[LDA on r2SCAN+rVV10 geometries] a free-standing (112) film of 8 cation layers cut from tetragonal (P42/nmc) HfO2, indexed on a 3.6 × 3.6 × 5.2 Å cell, with 2 H2O taken up on each face per 36 Å² cell (remark: the same calculation in r2SCAN+rVV10 missed its lab check; it may have no barrier to the lower form; only metastable): surface energy (mean of both faces, relative to the crystal and free H2O at 0 K) = 0.1 J/m2, energy change from the bare film (per H2O taken up, negative if favorable) = -2.014 eV
[PBEsol on r2SCAN+rVV10 geometries] free-standing (110) slab of monoclinic (P21/c) ZrO2 with 8 cation layers, 1×2 cell, bare (remark: not checked against measurements): surface energy (mean of both faces) = 1.4 J/m2, energy relative to the bulk monoclinic (P21/c) phase = 412.1 meV per cation, magnitude of the difference between its faces' vacuum levels = 0.00 eV